r2SCAN+rVV10 run on Mg2Al2Po5 (space group P-3m1) finished: magnetic moment = 0.00 μB per atom
DFT-PBEsol run on tetragonal Sc2TiPt3 (space group P4/mmm, tetragonal), (110) face finished: surface energy = 1.36 J/m²
DFT-r2SCAN run on CuIn8(PF6)7F6 (space group P1) finished: volume = 15.8 Å³ per atom
r2SCAN+U run on tetragonal BaTi4O6 (space group P4/mmm, tetragonal) finished: density = 5.26 g/cm³, energy above competing phases = 62 meV/atom
DFT-PBEsol run on rhombohedral Ta2VC2 (space group R-3m, rhombohedral), dilute-limit Si incorporation finished: heat of solution of Si on C's site = 1.96 eV, heat of solution of Si on C's site at saturation = 3.17 eV, change of volume by one atom of Si on C's site = 9.4 Å³
DFT-r2SCAN run on AgScSe2 (space group R3m) finished: calculated band gap = 1.17 eV
r2SCAN+rVV10 run on tetragonal PrCuGa3 (space group I4mm, tetragonal) finished: shear modulus = 53 GPa, Young's modulus = 133 GPa
DFT-r2SCAN run on triclinic Zn7Be8ReS16 (space group P1, triclinic) finished: calculated band gap = 0.83 eV